LAK on r2SCAN geometries predicts that an O atom (bonded to 4 Zn; 2.75 Å from the defect) at an O vacancy holding one H (charge +1; as H on metal; the missing O was bonded to 1 In, 1 Ga and 2 Zn; nearest metals Ga at 1.9 Å, Zn at 2.0 Å, In at 2.1 Å, Zn at 2.6 Å and Ga at 3.5 Å) in amorphous InGaZnO4 (cooled at 270 K/ps) (remark: such values missed their lab check; a learned potential made the glass) has a NQCC C_Q for ¹⁷O of -2.50 MHz.